Computed values

compound; symmetry; system; theory; result
Cs2NaMnH6; P-3m1; -; MACE-MPA-0 (machine-learned potential); "arithmetic mean of the Voigt and Reuss shear moduli 9.32 GPa; Hill Young's modulus E_H 24.49 GPa; stiffness matrix element C11 39.57 GPa; stiffness matrix element C12 16.63 GPa; stiffness matrix element C13 6.58 GPa; stiffness matrix element C33 59.94 GPa"
Ni2Rh2Pd; Immm; -; LDA; magnetic moment per atom 0.06 Bohr magnetons per atom
MgPtAs; F-43m; (110) surface plane, 8.6 Å film; vdW-DF3-opt2; density of electronic states g(E) within roughly 0.2 eV on either side of the Fermi level 0.386 states/eV per atom
Eu2OI2; Ibam; Cl substituting for O, 1 in 6; PBEsol; theoretical HOMO-LUMO gap 0.000 eV
La2Ni2Au; Cmmm; -; r2SCAN; theoretical bandgap 0.00 eV
BaReF6; R-3m; (11-20) surface plane, 3.7 Å film; HSE06; E_vac − E_CBM 2.73 eV
Pt2PdSe6; P-31m; free-standing 2D crystal, 2 layers; r²SCAN+D3(BJ); "average distance from each atom to its closest neighbor 2.507 angstrom; thickness excluding van der Waals radii 7.956 angstrom; mean interlayer spacing ⟨d⟩ 5.315 angstrom"
TiNb3CN3; R3m; -; SevenNet-0 (machine-learned potential); "stiffness matrix element C44 115.6 GPa; isotropic Poisson ratio (VRH) 0.361; longitudinal wave speed c_L in a polycrystal 7.420 km s⁻¹; polycrystalline shear wave velocity 3.463 km s⁻¹; θ_D from the mean sound velocity 524.1 K"
NaCoNi2O6; C2/m; (100) surface plane, 9.3 Å film; LDA+U; E_vac − E_CBM 6.53 eV
YCu4Zn2; I4/mmm; (101) surface, 11.6 Å film; r2SCAN; work function φ 4.59 eV
BaSiTe3; P-1; (100) surface plane, 22.6 Å film; HSE06; theoretical minimum direct energy gap 1.825 eV
α′-Ag3In; Pm-3m; Ag-site Ta, 1 in 24; r2SCAN; "lattice parameter a 4.187 angstrom; mean dopant–neighbour distance over the 12 closest atoms 2.961 angstrom; change in cell volume per atom 0.144 %"